Simulation summary

Task: estimate the harmonic transition-state theory on optB88-vdW//rev-vdW-DF2 result for breakdown of CCHCH2CCCHCHC* into CCH2CHC* and CCHCHC* on an Rh(211) surface carrying a preadsorbed O layer of 5.6 atoms per nm² (slab area 1.07 × 10⁻¹⁴ cm² per cell) (remark: the same calculation in rev-vdW-DF2 missed its lab check on clean surfaces' barriers; the surface itself rearranges; the layer rearranges into a higher form than its reference, and a lower one may exist; the barrier may be too high, as the path starts above the reactants' lowest state; the saddle has no imaginary mode on a rigid slab; the search may have missed a lower arrangement of the layer).
Answer: log10 of the rate constant of the forward reaction in s⁻¹ at 200 °C -2.4, log10 of the rate constant of the forward reaction in s⁻¹ at 300 °C 0.4 and log10 of the rate constant of the forward reaction in s⁻¹ at 400 °C 2.3

Task: estimate the harmonic transition-state theory on rev-vdW-DF2 result for the reaction Mo(NH2)Cp2* → Mo(NH2)(Cp)* + (Cp)* on Mo/N-terminated β-Mo2N(001) (remark: this method missed its lab check on barriers; an adsorbate's ring lies on the surface, and has nearly left its metal).
Answer: log10 of the rate constant of the forward reaction in s⁻¹ at 200 °C 5.4, log10 of the rate constant of the forward reaction in s⁻¹ at 300 °C 6.7 and log10 of the rate constant of the forward reaction in s⁻¹ at 400 °C 7.6

Q: What does harmonic transition-state theory on rev-vdW-DF2 give for the reaction MoH(EtCp)* → MoH* + (EtCp)* on Mo(110) (remark: this method missed its lab check on barriers; an adsorbate's ring lies on the surface, and has nearly left its metal; the saddle has no imaginary mode on a rigid slab)?
A: The log10 of the rate constant of the forward reaction in s⁻¹ at 200 °C is 7.6, the log10 of the rate constant of the forward reaction in s⁻¹ at 300 °C is 8.6 and the log10 of the rate constant of the forward reaction in s⁻¹ at 400 °C is 9.3.

Task: estimate the harmonic transition-state theory on r2SCAN+rVV10//rev-vdW-DF2 result for the reaction HCOOH* → HCO* + OH* on Ru(10-15) precovered with 1.2 dmbd per nm² (1.69 nm² cell, dmbd: 2,3-dimethylbutadiene) (remark: the same calculation in rev-vdW-DF2 missed its lab check on clean surfaces' barriers; an adsorbed state may be short-lived).
Answer: log10 of the rate constant of the forward reaction in s⁻¹ at 200 °C 8.8, log10 of the rate constant of the forward reaction in s⁻¹ at 300 °C 9.6 and log10 of the rate constant of the forward reaction in s⁻¹ at 400 °C 10.2